We ran r²SCAN+rVV10//rev-vdW-DF2 on tetragonal Hf₂Zn (space group I4/mmm, #139) (remark: not checked against measurements) and found that its harmonic formation enthalpy at 298 K is -0.206 eV per atom. When Ta2N (space group P-31m) is calculated with rev-vdW-DF2 (remark: not checked against measurements), the enthalpy of formation at 298 K from solid Ta and N₂ gas at 1 bar (harmonic approximation) is -1.010 eV per atom. When tetragonal V₈N (space group P4₂/mnm, #136) is calculated with r²SCAN+rVV10//rev-vdW-DF2 (remark: not checked against measurements), the enthalpy of formation at 298 K from solid V and N₂ gas at 1 bar (harmonic approximation) is -0.399 eV per atom. We ran RPBE//rev-vdW-DF2 on monoclinic Nb₆C₅ (remark: not checked against measurements) and found that its harmonic formation enthalpy at 298 K is -0.629 eV per atom. When zinc-blende copper(I) chloride is calculated with RPBE//rev-vdW-DF2 (remark: not checked against measurements; has imaginary modes), the enthalpy of formation at 298 K from solid Cu and Cl₂ gas at 1 bar (harmonic approximation) is -0.327 eV per atom. We ran RPBE//rev-vdW-DF2 on Pd2Si (space group P-62m) (remark: counts from a falsely ferromagnetic state of an element) and found that its harmonic formation enthalpy at 298 K is -0.667 eV per atom. When orthorhombic Ti₇Cl₁₆ (space group Pnnm, #58) is calculated with rev-vdW-DF2 (remark: not checked against measurements; open d shells are described poorly without a U), the enthalpy of formation at 298 K from solid Ti and Cl₂ gas at 1 bar (harmonic approximation) is -1.727 eV per atom. When orthorhombic titanium tetrafluoride (space group Pnma, #62) is calculated with r²SCAN+rVV10//rev-vdW-DF2 (remark: not checked against measurements; has imaginary modes), the enthalpy of formation at 298 K from solid Ti and F₂ gas at 1 bar (harmonic approximation) is -3.637 eV per atom. When tetragonal Ta₃P (space group P4₂/nbc, #133) is calculated with RPBE//rev-vdW-DF2 (remark: not checked against measurements), the Δ_fH at T = 298 K, harmonic, referenced to Ta(s) + black P is -0.601 eV per atom. We ran RPBE//rev-vdW-DF2 on rhombohedral nickel bromide (space group R3̄m, #166) (remark: not checked against measurements; open d shells are described poorly without a U) and found that its enthalpy of formation at 298 K from solid Ni and Br₂ gas at 1 bar (harmonic approximation) is -0.363 eV per atom. When B82-Zr₂Al is calculated with RPBE//rev-vdW-DF2, the harmonic formation enthalpy at 298 K is -0.355 eV per atom. When VCl2 (space group C2/m) is calculated with optB88-vdW//rev-vdW-DF2 (remark: not checked against measurements; open d shells are described poorly without a U), the enthalpy of formation at 298 K from solid V and Cl₂ gas at 1 bar (harmonic approximation) is -1.434 eV per atom.